When the (100) surface of LaCoBN [P4/nmm] (9.2 Å film) is calculated with GGA-PBEsol, the surface energy per unit area is 2.00 J m-2. We ran HSE on a (100)-oriented SrTe2 surface [I4/mcm] (d_slab = 10.4 Å) and found that its calculated VBM–CBM gap is 1.75 eV. We ran MGGAC on a (001)-oriented Ag2Al surface [C2/c] (d_slab = 4.6 Å) (remark: doubtful) and found that its near-Fermi-level density of states (DOS, window half-width ≈ 0.2 eV) is 0.369 states/eV per atom. We ran r²SCAN on Ga3AlPN2As [Pm] and found that its ρ is 4.896 g/cm^3, its mean nearest-neighbour distance is 2.073 Å, its length of lattice vector a is 5.794 Å, its b-axis length is 3.527 Å, its c lattice constant is 6.142 Å and its conventional unit-cell parameter β is 90.13 degrees.